DFT results

HfZrO4 (Pc), N_O–Y_Hf center, spin-1/2 center of approximate C1 symmetry in the +3 charge state, on the O site bonded to 2 Hf and 1 Zr (mean bond length 2.11 Å), polar o-phase, Hf and Zr ordered on alternate (001) planes / PBEsol on HSE06 geometries / total hafnium spin population: 0.01 electrons / total nitrogen spin population: 0.48 electrons / total oxygen spin population: 0.46 electrons / total yttrium spin population: 0.03 electrons / total zirconium spin population: 0.03 electrons
HfO2 (Pca21), Zr_Hf–v_O center, q = +1, S = 1/2, 3-fold coordinated O site with a mean Hf–O distance of 2.10 Å, approximate C1 symmetry / r2SCAN on HSE06 geometries (remark: the electron may be partly the host's own) / total hafnium spin population: 0.35 electrons / total oxygen spin population: 0.37 electrons / total zirconium spin population: 0.28 electrons